Hf2SnC MAX phase in P63/mmc, partner: MgO(001) by r2SCAN => work of adhesion to the (001) face of MgO calculated with the r²SCAN meta-GGA 0.89 J/m2
As4BeGe2Zn in I-42m by r2SCAN => work of adhesion to the (001) face of MgO calculated with the r²SCAN meta-GGA 0.22 J/m2
Cu3Sn in Cmcm by r2SCAN => work of adhesion to the (001) face of MgO calculated with the r²SCAN meta-GGA 0.18 J/m2, r2SCAN adhesion-to-cohesion ratio on the (001) surface of MgO 0.10
Au3Pd13 in Amm2 by r2SCAN => work of adhesion to the (001) face of MgO calculated with the r²SCAN meta-GGA 0.93 J/m2
rock-salt BiY in Fm-3m by r2SCAN => work of adhesion to the (001) face of MgO calculated with the r²SCAN meta-GGA 0.32 J/m2
In4Bi3Sb in P-43m by r2SCAN => work of adhesion to the (001) face of MgO calculated with the r²SCAN meta-GGA 0.22 J/m2, r2SCAN adhesion-to-cohesion ratio on the (001) surface of MgO 0.25
Sr3PtSn3 in C2/m by r2SCAN => work of adhesion to the (001) face of MgO calculated with the r²SCAN meta-GGA 0.23 J/m2, MgO(001) interface energy σ_int from r2SCAN DFT 1.30 J/m2, r2SCAN adhesion-to-cohesion ratio on the (001) surface of MgO 0.27
RhSi in P21/c by r2SCAN => work of adhesion to the (001) face of MgO calculated with the r²SCAN meta-GGA 0.47 J/m2